rutile TiO2 [P42/mnm], Tc on Ti's site, charge -2, spin 3/2, about Cs symmetry, nucleus: Ti with 6 O at 1.87 to 2.02 Å, 3.56 Å from the atom with the most spin
functional: PBEsol on HSE06 geometries
remark: hardly checked against measurements for such a metal; this charge is never the stable one; much of the isotropic part may be the PAW potential's error; the orbital term is left out, and may be large
⁴⁷Ti isotropic hyperfine coupling constant: 1.44 MHz

tetragonal SrTiO3 [I4/mcm], Ir on Ti's site, charge 0, spin 1/2, about C1 symmetry, nucleus: Ti with 6 O at 1.88 to 2.03 Å, 3.91 Å from the atom with the most spin, mean of 2 alike
functional: hybrid DFT (HSE06)
remark: hardly checked against measurements for such a metal; some of the distortion may be the host's own
⁴⁷Ti isotropic hyperfine coupling constant: 0.87 MHz
A$_{dip}$(⁴⁷Ti) (A∥ = A$_{iso}$ + 2A_dip): 0.09 MHz

4H-silicon carbide, titanium at the silicon position paired with chlorine at the carbon position, 4H polytype, charge +2, spin 1/2, on the quasi-cubic site of C and the quasi-cubic site of Si, about Cs symmetry, nucleus: Ti with 4 C at 1.96 to 2.34 Å, 1 Cl at 2.42 Å and 1 Si at 2.62 Å, part of the defect and with the most spin
functional: r²SCAN on HSE06 geometries
remark: transition-metal guests' couplings missed their lab check; much of the isotropic part may be the PAW potential's error; the orbital term is left out, and may be large; in a test radical the isotropic part was over 25% off the all-electron value
⁴⁷Ti isotropic hyperfine coupling constant: 21.2 MHz